Relaxed structures from a DFT study of Sn on Hf's site next to interstitial O in HfO2 (P21/c)

They can include metastable forms, forms that only their symmetry keeps from distorting, and reference structures, such as a clean host or a free molecule. Many lattices were held, and may come from another functional. Learned potentials proposed many of the starting structures, and made any amorphous part.

A supercell with the defect (47 Hf, 97 O and 1 Sn atoms, charge -1, net moment 1 μB), relaxed in HSE06:
145
Lattice="-4.2489 10.3633 -5.2169 4.2489 10.3633 5.2169 11.0918 -5.1816 -5.2374" pbc="T T T"
Sn 7.763 5.425 -9.004
O 6.2 6.455 -7.98
O 6.675 3.865 -7.728
O 6.649 8.989 -7.732
O 8.719 6.483 -7.502
O 8.473 0.859 -7.05
O 3.368 6.067 -7.045
O 8.485 11.23 -7.046
Hf 5.091 4.974 -6.754
Hf 5.101 10.128 -6.761
Hf 7.305 2.376 -6.322
Hf 7.388 7.48 -6.282
Hf 2.19 7.566 -6.301
O 9.058 3.389 -6.077
O 9.02 -1.71 -6.03
O 3.894 3.472 -6.041
O -1.23 8.69 -6.007
O 3.889 8.666 -6.025
O 9.032 8.667 -5.969
O 10.834 -3.884 -5.408
O 10.858 1.248 -5.359
O 8.182 5.638 -5.417
O 5.691 6.467 -5.365
O 10.861 6.498 -5.352
O 0.64 11.61 -5.362
O 5.75 11.633 -5.357
O 10.854 11.652 -5.362
O 5.738 1.25 -5.345
O 0.615 6.451 -5.339
O 6.174 3.889 -5.118
O 1.091 9.104 -5.095
O 6.209 9.136 -5.136
O -2.102 11.969 -4.68
O 8.056 1.697 -4.452
O 2.937 6.906 -4.436
O 2.94 12.065 -4.429
O 8.051 12.109 -4.431
Hf 9.774 2.788 -4.153
O 7.902 7.213 -4.158
Hf 4.681 7.979 -4.16
Hf -0.506 13.132 -4.154
Hf 9.787 -2.38 -4.15
Hf 4.639 2.81 -4.148
Hf -0.476 8.026 -4.114
Hf 9.807 8.046 -4.105
Hf 4.644 13.167 -4.142
Hf 9.768 13.193 -4.149
Hf 6.881 0.216 -3.704
Hf 11.99 0.199 -3.717
Hf 1.752 5.423 -3.705
Hf 6.937 5.366 -3.743
Hf 11.978 5.406 -3.723
Hf 1.758 10.571 -3.684
Hf 6.881 10.585 -3.722
Hf 11.994 10.607 -3.716
Hf 6.876 15.767 -3.701
O 8.592 -0.886 -3.423
O 3.454 4.308 -3.423
O -1.68 9.484 -3.373
O 3.47 9.467 -3.405
O 8.652 9.593 -3.435
O 3.462 14.669 -3.408
O 8.585 14.672 -3.42
O 8.572 4.192 -3.325
O 5.312 1.331 -2.747
O 10.435 1.321 -2.749
O 0.182 6.541 -2.731
O 5.314 6.51 -2.743
O 10.408 6.513 -2.744
O 0.252 11.715 -2.741
O 5.316 11.694 -2.748
O 10.428 11.723 -2.737
O 5.304 16.884 -2.735
O 5.77 -1.331 -2.5
O 5.772 3.842 -2.509
O 10.919 3.845 -2.498
O 0.654 3.874 -2.532
O 5.804 9.028 -2.524
O 10.909 9.033 -2.502
O 0.613 9.072 -2.468
O 0.664 14.225 -2.487
O 5.776 14.22 -2.512
O 2.532 0.905 -1.932
O 7.63 0.882 -1.834
O 7.618 6.004 -1.801
O 2.492 6.085 -1.83
O 12.724 6.064 -1.839
O 2.533 11.249 -1.814
O 7.608 11.234 -1.819
O 2.504 16.442 -1.829
Hf 4.211 -0.205 -1.553
Hf 4.214 4.974 -1.551
Hf 9.337 4.938 -1.519
Hf -0.899 4.968 -1.53
Hf 4.226 10.133 -1.549
Hf 9.328 10.165 -1.532
Hf -1.055 10.257 -1.489
Hf -0.892 15.325 -1.52
Hf 4.219 15.343 -1.54
Hf 1.332 2.375 -1.17
Hf 6.44 2.369 -1.094
Hf 11.566 2.375 -1.103
Hf 6.453 7.527 -1.127
Hf 1.293 7.59 -1.094
Hf 11.557 7.558 -1.086
Hf 1.334 12.738 -1.108
Hf 6.438 12.745 -1.109
Hf 1.33 17.93 -1.101
O 3.023 3.496 -0.821
O 8.145 3.464 -0.769
O 13.287 3.469 -0.827
O 8.171 8.627 -0.844
O 3.024 8.657 -0.801
O 3.04 13.845 -0.813
O 4.873 6.433 -0.131
O 9.998 6.435 -0.122
O 4.873 11.621 -0.144
O 0.247 3.923 0.101
O 5.324 3.907 0.116
O 10.469 3.925 0.106
O 0.211 9.131 0.144
O 5.349 9.092 0.08
O 10.465 9.101 0.105
O 0.259 14.326 0.122
O 5.35 14.3 0.09
O 0.232 19.523 0.104
O 2.063 6.897 0.794
O 7.182 6.888 0.773
O 12.308 6.895 0.781
O 2.074 12.087 0.788
O 7.183 12.076 0.751
O 2.069 17.278 0.786
Hf 3.778 7.987 1.062
Hf 8.894 7.98 1.06
Hf 3.78 13.186 1.054
Hf 5.992 5.388 1.509
Hf 6.008 10.577 1.473
O 2.593 4.271 1.821
O 2.607 9.498 1.794
O 7.718 9.473 1.774
O 2.604 14.68 1.798
O 4.436 6.516 2.478
O 4.442 11.703 2.451
O 4.915 9.033 2.704
Hf 3.346 10.163 3.665
